{"compound": "Mo3Se3I", "space_group": "R-3, no. 148", "system": "neutral Mo interstitial (Mo_i), periodic cell with 28 atoms", "method": "HSEsol", "remark": "doubtful: the average over energy may be far from the value at the Fermi level itself, and can even change the other way", "density of states within about 0.4 eV of the Fermi energy [states/eV per atom]": 0.157}
{"compound": "MnCu4In", "space_group": "P63mc, no. 186", "system": "(10-10) surface, 12.7 Å thick film", "method": "optPBE-vdW", "density of states within about 0.2 eV of the Fermi energy [states/eV per atom]": 0.413, "near-EF spin polarization [%]": -15.21, "highest spin moment of any atom [μ_B]": 3.849}
{"compound": "LaRuFeSi2", "space_group": "I-4m2", "system": "(100) surface, 8.2 Å film", "method": "vdW-DF-cx", "density of states within about 0.2 eV of the Fermi energy [states/eV per atom]": 0.749, "near-EF spin polarization [%]": -9.09, "highest spin moment of any atom [μ_B]": 2.106}
{"compound": "Ba5BiSbO2", "space_group": "Cm", "method": "DFT (PBEsol)", "ΔHf [eV per atom]": -1.7}
{"compound": "tetragonal Fe2B", "space_group": "I4/mcm", "system": "As substituting for Fe, 1 in 16", "method": "PBEsol+DMFT", "largest long-lived d-shell local moment in the paramagnetic state [μ_B]": 1.250, "maximum instantaneous local moment of a d shell [μ_B]": 2.097}
{"compound": "CsO3", "space_group": "P21/c, no. 14", "system": "(010) surface, 9.0 Å thick film", "method": "DFT (r2SCAN)", "remark": "doubtful: the cell's symmetry or starting geometry may have kept it from a lower structure", "density of states within about 0.2 eV of the Fermi energy [states/eV per atom]": 0.654}
{"compound": "Pb7Se4Te3", "space_group": "Immm, no. 71", "system": "neutral vacant Se site (Va_Se) (site 1 of 2), 28-atom host supercell, chemical potentials taken from the elemental phases", "method": "DFT (r2SCAN)", "defect formation enthalpy ΔHf [eV]": 2.6}
{"compound": "Ni2In3", "space_group": "P-3m1, no. 164", "system": "Cu incorporated on the In sublattice (Cu_In) (11-fold site), 1-in-18 replacement", "method": "MACE-MPA-0 (machine-learned potential)", "substitution energy E_sub [eV]": 0.5}
{"compound": "Cu2FeSiSe4", "space_group": "Fmm2, no. 42", "system": "neutral vacant Se site (Va_Se) (site 1 of 2), periodic cell with 32 atoms", "method": "DFT (PBEsol)", "net magnetic moment of the simulation cell (spin only) [μ_B]": 0.000, "highest spin moment of any atom [μ_B]": 3.103}
{"compound": "Nb2Sn3S6Se4", "space_group": "P1", "system": "V substituting for Sn (next to 4 S and 2 Se), 1 in 6", "method": "HSE06+D3(BJ)", "remark": "doubtful: the moment doesn't fit the electron count, so bands are partly filled on this k-mesh", "net magnetic moment of the simulation cell (spin only) [μ_B]": 2, "highest spin moment of any atom [μ_B]": 1.857}
{"compound": "Ag2CrO2", "space_group": "P-3m1, no. 164", "system": "(10-10) surface, 5.0 Å thick film", "method": "hybrid DFT (HSE06)", "calculated electronic band gap [eV]": 0.0}
{"compound": "CsPdO6I", "space_group": "P312, no. 149", "system": "(11-20) surface, 10.3 Å thick film", "method": "hybrid DFT (HSE06)", "calculated electronic band gap [eV]": 2.1}
{"compound": "NbAu4", "system": "(0001) film, about 12 Å thick ({111} on the underlying cubic axes), with Hg for the outermost Au", "method": "HSEsol", "density of states within about 0.2 eV of the Fermi energy [states/eV per atom]": 0.420}
{"compound": "CrGaSe3", "space_group": "Cc, no. 9", "system": "Ti incorporated on the Cr sublattice (Ti_Cr), 1-in-6 replacement", "method": "r²SCAN+rVV10", "substitution energy E_sub [eV]": -1.0}
{"compound": "Ti4N3", "space_group": "I4/mmm, no. 139", "method": "AM05", "density of states within about 0.4 eV of the Fermi energy [states/eV per atom]": 0.525}
{"compound": "BaSnS3", "space_group": "Pnma, no. 62", "system": "(010) surface, 3.9 Å thick film", "method": "HSEsol", "CBM depth below vacuum [eV]": 3.3}